Calculated properties

According to PBEsol+DMFT, FeW3 in R-3m has a largest local d moment surviving at long times in the paramagnet of 1.618 Bohr magnetons and a highest instantaneous on-site magnetic moment of the d electrons of 2.236 Bohr magnetons. At the DFT-r2SCAN level, GaZnAgTi in P4mm shows a D(E) averaged from about 0.2 eV below to about 0.2 eV above EF of 0.399 states/eV per atom, an average Fermi velocity of 5.096 10⁵ m/s, a ħω_p (directional average) of 4.504 eV, an in-plane Drude plasma frequency of 4.448 eV, an ωp ∥ c of 4.613 eV and a mean ρ0 × λ over crystal directions of 14.32 10⁻¹⁶ Ω m². According to AFQMC, Ag2SrS2 in P-3m1 has a cohesive energy (E_coh) of 3.689 eV per atom. At the DFT-r2SCAN level, Pb4SSe2Te in P4/mmm shows an effective mass of electrons of 0.15 m_0. According to HISS, Bi2AsN in P4/mmm has a compression modulus of 96 GPa. At the DFT-PBEsol level, MoMgSrBaO6 in F-43m shows a mean atomic volume of 12.6 Å³ per atom. According to DFT-PBEsol, VIr3 in Pm-3m (+3% uniaxial strain along [001]) has a lowest Γ-point phonon frequency excluding acoustic modes (imaginary reported as negative) of 99.19 cm^-1. According to DFT-PBEsol, CdRb2GeS4 in I-4 has an effective mass of electrons of 0.35 m_0.